At the GGA-PBE level, hexagonal SrTl₂ in P6₃/mmc, #194 (on the lattice of BaTl2) shows an electronic DOS in a window of about ±0.2 eV centered on the Fermi energy of 0.338 states/eV per atom. According to GGA-PBE, tetragonal ordered In₀.₄Al₀.₆As in I4̄m2, #119 (+2.25% shear strain between [100] and [001]) has a calculated band-gap energy of 1.1 eV. At the r²SCAN level, orthorhombic V₁₂AlSn₃ in Pmmm, #47 (+2.25% biaxial strain in the (100) plane) shows an electronic DOS in a window of about ±0.4 eV centered on the Fermi energy of 1.127 states/eV per atom and a direction-averaged in-plane stress σ_ip (positive for tension) of 4.757 GPa. According to GGA-PBE, orthorhombic Co₂RuPtSi₈ in Pmm2, #25 has a volume per atom of 14 Å³ per atom.